Computed values

* regular O atom near the interface of SiO2 on the polar faces of 4H-SiC, 0.9 Å into the amorphous SiO2 from interface 1, the Si face, (0001), of 4H-SiC against SiO2, total charge +1, reaction: H in a bond of the channel → H on the interface's O: HSE06 + transition-state theory with a kT/h prefactor (remark: one path at one site in one model; not checked against measurements) log10 of the zero-point-energy-corrected forward reaction frequency in Hz (s⁻¹) at 125 °C 6.9, log10 of the zero-point-energy-corrected forward reaction frequency in Hz (s⁻¹) at 400 °C 9.6, log10 of the ZPE-corrected reverse rate constant in s⁻¹ at 125 °C -5.3, log10 of the ZPE-corrected reverse rate constant in s⁻¹ at 400 °C 2.4
* model 2 of the SiO2/Si(001) interface, Si dangling bond (backed by three Si, a model of the Pb1 centre) near the interface, 1.1 Å into the Si from interface 2, total charge 0, reaction: Si• + H2 → Si-H + H: HISS + transition-state theory with a kT/h prefactor (remark: one path at one site in one model; the released atom ends up bonded, not free; the same calculation in HSE06 missed its lab check) log10 of the zero-point-energy-corrected forward reaction frequency in Hz (s⁻¹) at 125 °C -1.1, log10 of the zero-point-energy-corrected forward reaction frequency in Hz (s⁻¹) at 400 °C 4.8, log10 of the ZPE-corrected reverse rate constant in s⁻¹ at 125 °C 4.3, log10 of the ZPE-corrected reverse rate constant in s⁻¹ at 400 °C 8.0